Simulation summary

Calculations on HfTe2 (P63mc) (-1% biaxial strain in the (0001) plane) with rev-vdW-DF2 yield a mean density of states in a window of roughly ±0.2 eV centred on EF of 0.316 states/eV per atom, a strain energy of 1.481 meV/atom and a mean in-plane stress σ∥ (positive = tensile) of -0.726 GPa.
With GW (G₀W₀@r2SCAN), we obtain for tetragonal CsLiMnTe2 (I-4m2, tetragonal) (-0.8% (001) biaxial strain) (remark: not the ground state) a calculated band gap Eg of 3.0 eV.
Calculations on cubic In3Pb (Pm-3m, cubic) with PBEsol (remark: without LO-TO splitting) yield a maximum zone-center phonon frequency (no LO-TO splitting) of 99 cm⁻¹.
Calculations on rhombohedral CSnZr2 (R-3m, rhombohedral) with PBEsol yield a bulk elastic modulus of 128 GPa.
Calculations on orthorhombic BrClInO2Sc (Pmm2, orthorhombic) with r2SCAN+D3(BJ) yield a highest zone-center phonon frequency of the computed cell of 622.2 cm⁻¹ and an energy of mixing ΔE_mix (reference states: Sc2O2ClBr and In2O2ClBr, both in space group Pmm2) of 35.93 meV/atom.
Calculations on trigonal B3GaN4 (P3m1, trigonal) with HSE06 (remark: doubtful: it includes the strain energy of another functional's geometry) yield a formation energy from the elements of -0.8 eV atom⁻¹.
With MACE-MPA-0 (machine-learned potential), we obtain for cubic AlRh2Zn (Fm-3m, cubic) (uniaxially strained by +1% along [001]) an average volume per atom of 14 Å^3/atom.
With rev-vdW-DF2, we obtain for trigonal IrLiS2 (P-3m1, trigonal) a ΘD (elastic) of 337.4 K.
Calculations on KAuICl (Cm) with RPA@r2SCAN (remark: doubtful: it includes the strain energy of another functional's geometry) yield an energy of mixing ΔE_mix (reference states: KAuCl2 and KAuI2, both in space group R-3m) of 1.696 meV/atom.
Calculations on tetragonal BeP4Si2Zn (I-4, tetragonal) with r²SCAN yield a formation energy from the elements of -0.4 eV atom⁻¹.
With HSE06, we obtain for chalcopyrite AlCuSe2 (uniaxially strained by +0.75% along [110]) an average transverse strain of -0.219 %.
With DD-r2SCANH, we obtain for monoclinic GeKMg3P4Rb (P2, monoclinic) a calculated band gap Eg of 2.0 eV.